Calculated properties

HSE06 hybrid DFT predicts that Ca3AgAlAs2Se2 in Cc has a computed band gap of 2.3 eV.
HSE06 hybrid DFT gives Fr2Si4O9 in P63/m a computed band gap of 6.4 eV.